r2SCAN+rVV10 run on an NbOI2-type monolayer of NbOClBr (Cl and Br on alternate bridges, with the metals paired across Cl), lowest form kept from a search in a 1×1 cell, on the polar form's lattice, space group P2/m (remark: not checked against measurements; only roughly relaxed, and may have returned to the polar or another known form) finished: ΔE relative to the polar phase = 8 meV per 8-atom cell, magnitude of the potential step across it = 0.00 V, distance between the top and bottom atomic planes = 3.91 Å
HSE06 on r2SCAN+rVV10 geometries run on single-layer NbOI2 with the NbOI2 structure, at +4% strain along the halogen-bridged axis with the other axis held, in a form with no polar shift, on the polar form's lattice (remark: not checked against measurements) finished: ΔE relative to the polar phase = 52.11 meV per 8-atom cell
r2SCAN+rVV10 run on 2D TaOFCl of NbOI2 type with alternating Cl–F bridge order and metal pairing across Cl, nonpolar reference, at the polar phase's lattice (remark: not checked against measurements; it has no polar well) finished: ΔE relative to the polar phase = 0.0 meV per 8-atom cell
r2SCAN run on Janus monolayer TaOBrI of NbOI2 type with Br on top and I on the bottom, nonpolar reference, at the polar phase's lattice (remark: not checked against measurements; it has no polar well) finished: ΔE relative to the polar phase = 0.01 meV per 8-atom cell
LDA run on NbOI2-type TiOI2 monolayer, in a form with the cell's two metals shifted opposite ways, on its own relaxed lattice (remark: not checked against measurements; rough, as the gap is nearly or fully closed; the gap closes away from the polar form, so it's sensitive to the k-mesh) finished: ΔE relative to the polar phase = 1.03 meV per 8-atom cell